- half-Heusler ScPdSb, +1.5% biaxial strain in the (001) plane: LDA strain-induced change in total energy 4.781 meV/atom, direction-averaged in-plane stress σip (positive for tension) 2.507 GPa
- YAgSe₂ (space group C2/m, no. 12), -0.5% biaxial strain in the (010) plane: GGA-PBEsol strain-induced change in total energy 0.311 meV/atom, direction-averaged in-plane stress σip (positive for tension) -0.406 GPa
- wurtzite indium phosphide, -3% biaxial strain in the (10-10) plane: PET-OMAD-S (machine-learned potential) strain-induced change in total energy 16.79 meV/atom, direction-averaged in-plane stress σip (positive for tension) -3.601 GPa
- Mg5ZnTe6 (space group P-31m), +2% uniaxial strain along [0001]: PBEsol+SOC strain-induced change in total energy 2.362 meV/atom, uniaxial stress (+ tensile, − compressive) 1.441 GPa